First-principles data

monoclinic Au3Rb2KCs3F3 in Cm
functional: DFT (r2SCAN)
formation energy: -1.54 eV/atom